First-principles data

Compound & Space group & Case & Theory & Remark & Result \\
\hline
bare non-crystalline InGaZnO4 & - & C atom (bonded to H, 2 C and Co; one of 5 alike) of intact adsorbed CoCp(CO)2, surface concentration Γ = 0.86 nm⁻² & PBEsol ΔSCF on r²SCAN+rVV10 geometries & not checked against measurements; one small patch, and a learned potential made the glass; a bond of the surface opens & core-level C 1s binding-energy shift (relative to C bonded to H, 2 C and Co in gaseous CoCp(CO)2) -0.17 eV \\
hydroxylated wurtzite ZnO(0001) (5.6 bridging OH/nm²) & - & Sn atom (in C3H10NOSn; bonded to O, C and N, and to 2 O of the surface) of the adsorbed product of the step O-SnMe(NMe2)2* + H2O → O-SnMe(NMe2)(OH)* + HNMe2 (earlier: SnMe(NMe2)3 binds at O-H and loses NMe2 as HNMe2), surface concentration Γ = 0.92 nm⁻² & HSE06 ΔSCF on r²SCAN+rVV10 geometries & its lab check passed, but had no case like this; the slab has an unscreened polarization field; the slab's own field lowers the top's lines by roughly 0.2 eV against the substrate's; its calibration, in a metal, may not carry over; the product may have lower forms & Sn 3d5/2 BE (vs. E_vac of the adsorbate-free surface, one-point calibration to experiment) 489.53 eV \\
MeCpPtMe3 adsorbed on clean Ta(110) & - & adsorbed without dissociation, 0.81/nm² & r²SCAN+rVV10 & partly dissociated, with a bond stretched by over 18%; at best metastable, as a reacted form is lower in r2SCAN+rVV10 & Bader net charge on the adsorbed molecule or its fragments -1.60 e; adsorbate-induced work-function shift, Δφ -0.74 eV \\
aqueous H3PO4 etch reaction that breaks the In-O bond of [In(OH)3-OSi(OH)3]⁻ (In-silicate model cluster) & - & microsolvated by 3 additional H2O, etchant at 1 M, associative route (new group binds the metal first), not the lowest identified & LC-ωPBE-D3(BJ)/SMD//B3LYP-D4 & this method missed its lab check; a structure keeps a stray imaginary mode; the metal has fewer neighbors than in many solids, so may react far more easily than its film; the metal may hold too few waters; ωB97M-V's barriers on metals are below measured ones; forms with a further bridge, which can be much lower, were left out & free energy of activation ΔG_act (25 °C, max. rise from reactants or any prior minimum) 47.3 kJ/mol \\
Zn at the Σ5 (310)[001] symmetric tilt grain boundary in fcc Ir & - & Ir-site substitution, solute areal density 4.28 nm⁻² & r²SCAN & the solute changed the boundary's structure & shortest Zn–Ir interatomic distance 2.68 angstrom; Bader charge of the Zn solute 0.72 e; dilation normal to the GB plane relative to the clean GB 0.01 angstrom \\
α-cristobalite SiO2(101) surface with 4.9 single silanol groups per nm² & - & band of the bend of NH bonded to N and Ru (mixed with the twist of NH2 bonded to N and Ru; the higher in wavenumber of 2 such; one mode per cell) at the reacting site after the step O-Ru(EtCp)* + N2H4 → O-Ru(NHNH2)* + EtCpH (earlier: Ru(EtCp)(dmpd) binds at O-H and loses dmpd as Hdmpd; dmpd = 2,4-dimethylpentadienyl), 1.6 nm² supercell & r²SCAN+rVV10 & the product may have lower forms & contrib. of named motion to band 63 % \\
aqueous cleavage of the Si-Ge bond of SiH2-Ge on an edge of a ten-atom cage cut from silicon and capped with H, as on a (100) face, with Si elsewhere (a cluster model of SiGe) by water & - & 3 additional explicit water molecules, pure water, direct pathway without an adduct & ωB97M-V/SMD//B3LYP-D4 & this method missed its lab check & reactant-complex free energy at 25 °C, referenced to the free reactants 18.9 kJ/mol; Gibbs energy of the first transition state relative to the separated reactants (Si-O forms, Si-Ge breaks and 2 H transfers, 25 °C) 95.9 kJ/mol; Gibbs energy with respect to the infinitely separated reactants of the intermediate with the bond cleaved and a new group attached to the centre at 25 °C 85.5 kJ/mol; ΔG(TS2, 2 H transfers) vs. separated reactants at 25 °C 97.5 kJ/mol; relative Gibbs energy of the post-reaction complex (25 °C, separated reactants as zero) -12.0 kJ/mol \\
the gas-phase protolysis WOF4 + CH3CH2OH → WO(CH3CH2O)F3 + HF & - & - & transition-state theory with Eckart tunneling on ωB97M-V//ωB97X-D3(BJ) & this method missed its lab check on rates; overstated, as the saddle lies below the reactants & log10 of the high-pressure-limit rate constant (cm³ molecule⁻¹ s⁻¹) at 100 °C -14.1; log10 of the high-pressure-limit rate constant (cm³ molecule⁻¹ s⁻¹) at 200 °C -14.2; log10 of the high-pressure-limit rate constant (cm³ molecule⁻¹ s⁻¹) at 300 °C -14.3; log10 of the high-pressure-limit rate constant (cm³ molecule⁻¹ s⁻¹) at 400 °C -14.3 \\
gaseous CoCp & - & name: (cyclopentadienyl)cobalt & binary-encounter-Bethe (BEB) theory on G0W0 levels//ωB97X-D3(BJ) & not checked against measurements & total cross section for ionization by electron impact at 8 eV 0.236 Å²; total cross section for ionization by electron impact at 10 eV 1.08 Å²; total cross section for ionization by electron impact at 12 eV 2.06 Å²; total cross section for ionization by electron impact at 15 eV 3.98 Å²; total cross section for ionization by electron impact at 20 eV 7.30 Å²; total cross section for ionization by electron impact at 30 eV 12.1 Å² \\
TaN (tantalum nitride) & P-6m2 & Zn diffusion by exchange with a vacancy, substitutional on the N site, paired with V_N & r²SCAN & - & Bader charge on Zn at the saddle point -0.93 e; Zn magnetic moment at the saddle point 0 μB; saddle-point relaxation volume 13.7 Å³; d_min(Zn-Ta) at the TS 2.29 angstrom; d_min(Zn-N) at the TS 2.96 angstrom \\
m-hafnium oxide & - & S-for-O substitution adjacent to a Lu-for-Hf substitution, charge 0, spin 1/2, on the O site with 3 Hf at a mean 2.08 Å, about C1 symmetry, nucleus: S with 2 O at 2.35 to 2.57 Å, 3 Hf at 2.44 to 2.76 Å and 1 Lu at 2.89 Å, part of the defect and with the most spin & DD-PBE0 on HSE06 geometries & this charge is never the stable one; the isotropic part lacks core polarization & isotropic hyperfine parameter a for ³³S 26.4 MHz; anisotropic ³³S hyperfine parameter b (A∥ = a + 2b) 59.7 MHz \\
hydroxylated monoclinic ZrO2(001), with 7.5 bridging OH per nm² & - & gain peak (mostly the O-H stretch of hydrogen-bonded OH bonded to two Zr; the higher in wavenumber of 2 such) in the infrared difference spectrum (after less before, reacting groups only, field normal to the surface, 20 cm-1 line width) of the step O-H* + MoO2Cl2 → O-MoO2Cl* + HCl, 1.1 nm² cell & r²SCAN+rVV10 & such values missed their lab check in r2SCAN+rVV10; the product may have lower forms & ω_harm 3441 cm-1 \\
amorphous In2O3 & - & O atom (neighbours In at 2.10 Å (which has 5 O), In at 2.15 Å (5 O), In at 2.17 Å (6 O), In at 2.18 Å (6 O)), defect-free, quenched sample 6 & HSE06 ΔSCF on r²SCAN geometries & not checked against measurements; a learned potential made the glass & XPS chemical shift ΔEb of the O 1s level relative to its mean in the defect-free film 0.38 eV \\
LaAlO3 glass & - & reaction La-O + H2 → La-H + H-O of one molecule with one La-O bond, for cleavage of one typical La–O bond of length 2.68 Å, La center bound to 6 O, departing O bound to 1 Al and 3 La, angles at O of 92°, 100° and 141° to the bond & r²SCAN+rVV10 & this method missed its lab check on reaction energies; a learned potential made the glass; other bonds change too; the search is unsure in glasses with a metal; the attacked bond doesn't fully break & energy change on reaction, starting from the free gas and the gas-free glass (negative when favoured) 1.40 eV \\
amorphous Ga-Zn-O with Ga:Zn = 1:5 & - & mean spectrum of 8 random O atoms, pristine structure from quench run 1, 1 eV line broadening, absolute energy scale set by the measured peak of ZnO & r²SCAN with a full core hole & such values missed their lab check; a learned potential made the glass & E_onset (O K-edge, σ = 0.25 Mb) 532.44 eV; center of gravity of the O K-edge absorption from 528 to 548 eV 538.61 eV; O K-edge NEXAFS peak energy (sole peak) 535.6 eV \\
cubic diamond (carbon) & - & C vacancy adjacent to an Al substitutional, charge -1, spin 1, about D3d symmetry, nucleus: C with 4 C at 1.51 to 1.55 Å, 1.51 Å from the atom with the most spin, mean of 12 alike & DD-PBE0 on HSE06 geometries & - & isotropic ¹³C hyperfine coupling constant -2.85 MHz; ¹³C anisotropic hyperfine parameter b (A∥ = a + 2b) 0.85 MHz; Voronoi spin population of the atom 0.007 electrons \\